DFT results

Task: estimate the RPBE + harmonic transition-state theory on rescaled rev-vdW-DF2 geometries and vibrations result for outward diffusion of F at the Rh(110) surface (1.6 F atoms/nm², from its most stable site 2.15 to 4.3 Å deep to that up to 2.15 Å deep) (remark: not checked against measurements).
Answer: log₁₀ rate constant (s⁻¹) at 200 °C 13.0, log₁₀ rate constant (s⁻¹) at 300 °C 13.0 and log₁₀ rate constant (s⁻¹) at 400 °C 13.1

Q: What does RPBE + harmonic transition-state theory on rescaled rev-vdW-DF2 geometries and vibrations give for oxygen outdiffusion at the ruthenium (10-11) surface (10.6 O/nm² adlayer (7 per cell), initial state: weakest-bound atom at its most stable site up to 2.15 Å deep, final state: at its most stable surface site, others adsorbed throughout) (remark: not checked against measurements; a host atom moved far off its site)?
A: The log₁₀ rate constant (s⁻¹) at 200 °C is 9.7, the log₁₀ rate constant (s⁻¹) at 300 °C is 10.3 and the log₁₀ rate constant (s⁻¹) at 400 °C is 10.7.

Q: What does r2SCAN+rVV10 + harmonic transition-state theory on rescaled rev-vdW-DF2 geometries and vibrations give for outdiffusion of carbon at the ZrSi2(021) surface with Si termination (axes c < a < b, 1.6 C atoms/nm², from its most stable site 2.58 to 5.16 Å deep to that up to 2.58 Å deep) (remark: not checked against measurements)?
A: The log₁₀ rate constant (s⁻¹) at 200 °C is 3.8, the log₁₀ rate constant (s⁻¹) at 300 °C is 5.4 and the log₁₀ rate constant (s⁻¹) at 400 °C is 6.6.

Q: What does rev-vdW-DF2 + harmonic transition-state theory give for inward migration of B at Si-terminated C49-TiSi2(021) (axes a < c < b, 1.2 B atoms/nm², from its most stable site on the surface to that up to 2.37 Å deep) (remark: not checked against measurements; the real surface would probably be partly covered by its own adatoms; the saddle leads to a state with a displaced host atom)?
A: The log₁₀ rate constant (s⁻¹) at 200 °C is -2.0, the log₁₀ rate constant (s⁻¹) at 300 °C is 0.7 and the log₁₀ rate constant (s⁻¹) at 400 °C is 2.5.

Q: What does transition-state theory on r2SCAN+rVV10 give for the reaction Si-N + H2S → Si-SH + H-N of one molecule with one Si-N bond in non-crystalline SiOCN with 11 atom % H (represented by Si40O40N18C10H14) (one scissile bond (1.75 Å) chosen for a low-lying product state, attacked Si centre bound to 2 O and 2 N, leaving-group N bound to 3 Si at 125° and 126° to the scissile bond) (remark: not checked against measurements; the glass is a bond-switching model; may be several orders of magnitude too high; no tunnelling or back reaction)?
A: The decadic logarithm of the rate coefficient in s⁻¹ for a molecule in the site neighbouring the bond at 25 °C is -16.3 and the log10 of the reaction rate per bond in s⁻¹ at 25 °C, in equilibrium with the gas at 1 bar is -16.4.

Task: estimate the transition-state theory on r2SCAN+rVV10 result for the reaction Ga-O + NH3 → Ga-NH2 + H-O of one molecule with one Ga-O bond in amorphous phase of InGaZnO4 (for cleavage of one typical Ga–O bond of length 1.84 Å, Ga center bound to 4 O, departing O bound to 2 Ga and 1 Zn, angles at O of 115° and 122° to the bond) (remark: not checked against measurements; a learned potential made the glass; other bonds change too; may be several orders of magnitude too high; the search is unsure in glasses with a metal; includes the molecule's move from another atom, where it may react more easily; the attacked bond doesn't fully break; no tunnelling or back reaction).
Answer: decadic logarithm of the rate coefficient in s⁻¹ for a molecule in the site neighbouring the bond at 25 °C -1.1

Task: estimate the r2SCAN+rVV10 + harmonic transition-state theory on rescaled rev-vdW-DF2 geometries and vibrations result for phosphorus outdiffusion at the niobium (110) surface (1.6 P nm⁻², emergence from the most stable subsurface site (2.15–4.3 Å deep) to the most stable surface site) (remark: not checked against measurements).
Answer: log₁₀ rate constant (s⁻¹) at 200 °C -3.3, log₁₀ rate constant (s⁻¹) at 300 °C -0.4 and log₁₀ rate constant (s⁻¹) at 400 °C 1.6

Q: What does RPBE + harmonic transition-state theory on rescaled rev-vdW-DF2 geometries and vibrations give for outdiffusion of boron at the PtSi(011) surface with Si termination (lattice setting b < a < c, 1.3 × 10¹⁴ B atoms/cm², initial state the most stable site at depth ≤ 2.37 Å, final state the most stable surface site) (remark: not checked against measurements; a host atom moved far off its site; a lower route may have been missed; the saddle leads to a state with a displaced host atom)?
A: The log₁₀ rate constant (s⁻¹) at 200 °C is 6.1, the log₁₀ rate constant (s⁻¹) at 300 °C is 7.4 and the log₁₀ rate constant (s⁻¹) at 400 °C is 8.3.